Computed values

an O vacancy holding one H in amorphous InGaZnO4, mean over 4 sites with 2 Ga + 1 Zn around the site by HSE06 (remark: a learned potential made the glass; not checked against measurements; in r2SCAN it would probably ionise first at some sites) -> easiest single-hop barrier for hydrogen migration among the metal cations, charge state +1 1.56 eV
oxygen vacancy in amorphous indium–gallium–zinc oxide (In:Ga:Zn atomic ratio 3:1:2), 3-site average, 2 In + 1 Zn around O by HSE06 (remark: a learned potential made the glass; not checked against measurements) -> minimum single-hop barrier for vacancy migration, q = +2 0.69 eV
an O vacancy in amorphous In-Ga-Zn oxide (In:Ga:Zn = 3:2:1), mean over sites by HISS (remark: a learned potential made the glass; not checked against measurements) -> minimum single-hop barrier for vacancy migration, q = +2 0.66 eV
H at an O vacancy site in amorphous In Ga oxide with In and Ga in the atomic ratio 3:1, averaged over sites by HSE06 (relaxed in HSE06) (remark: a learned potential made the glass; not checked against measurements; in r2SCAN it would probably ionise first at some sites) -> lowest activation energy for one-step transfer of H from metal to oxygen forming OH, charge +1 1.21 eV, easiest single-hop barrier for hydrogen migration among the metal cations, charge state +1 1.59 eV
H at an O vacancy site in amorphous In Zn oxide with In and Zn in the atomic ratio 1:2, averaged over sites by HISS (remark: a learned potential made the glass; not checked against measurements; in r2SCAN it would probably ionise first at some sites) -> lowest activation energy for one-step transfer of H from metal to oxygen forming OH, charge +1 1.51 eV, easiest single-hop barrier for hydrogen migration among the metal cations, charge state +1 1.72 eV
hydrogen interstitial (H_i) in a-In-Ga-Zn-O with In:Ga:Zn = 1:2:1, averaged over 3 sites with the hydroxyl O coordinated by 2 In and 1 Zn by HSE06 (remark: a learned potential made the glass; not checked against measurements) -> minimum activation energy for a single proton jump to another O, charge state +1 0.95 eV
an interstitial H2 molecule in amorphous Ga-Zn oxide (Ga:Zn = 2:1), mean over sites beside voids by HSE06 (relaxed in HSE06) (remark: a learned potential made the glass; not checked against measurements) -> minimum energy barrier for one H₂ hop to another site at charge 0 0.80 eV, minimum ΔE‡ for H₂ → M–H + OH in one hop (charge state 0) 0.79 eV
H at an interstitial site in amorphous In-Zn oxide (In:Zn = 5:1 at. ratio), averaged over sites by HSE06 (remark: a learned potential made the glass; not checked against measurements; in r2SCAN it would probably ionise first at some sites; a larger cell would probably lower r2SCAN's barrier at some sites) -> easiest single-hop barrier for hydrogen migration among the metal cations, charge state -1 0.82 eV
amorphous Ga₂O₃ with an O vacancy, averaged over 4 O sites, each coordinated by 4 Ga by HSE06 (remark: a learned potential made the glass; not checked against measurements) -> minimum single-hop barrier for vacancy migration, q = +2 0.40 eV
H at an interstitial site in amorphous In-Zn oxide (In:Zn = 1:1 at. ratio), averaged over 6 sites with the hydroxyl O coordinated by 1 In and 2 Zn by HSE06 (remark: a learned potential made the glass; not checked against measurements) -> minimum activation energy for a single proton jump to another O, charge state +1 0.68 eV
V_O in a-In-Ga-O (In:Ga = 2:1), averaged over sites by DD-PBE0 (remark: a learned potential made the glass; not checked against measurements) -> minimum single-hop barrier for vacancy migration, q = +2 0.55 eV
hydrogen interstitial (H_i) in a-In-Ga-Zn-O with In:Ga:Zn = 1:3:6, averaged over sites by HISS (remark: a learned potential made the glass; not checked against measurements; in r2SCAN it would probably ionise first at some sites) -> easiest single-hop barrier for hydrogen migration among the metal cations, charge state -1 0.84 eV